compound  symmetry  theory  volume [Å³/atom]
Y6SiP2Te3  C2/m, monoclinic  r2SCAN+rVV10  26.2
TlInGa2Br8  I-4m2  r2SCAN+rVV10  36.4
Na2Al2Te3S  C2, monoclinic  r2SCAN+rVV10  29.8
CmHAt2  P63/mmc, hexagonal  r2SCAN+rVV10  29.3
La3Mg2In  P4/mmm  r²SCAN  31.4
KCd4Sb3  R-3m, rhombohedral  r2SCAN+rVV10  30.4
RaLa2F8  C2/m  r²SCAN  16.5
Ti2SnC  R-3m, rhombohedral  r²SCAN  15.1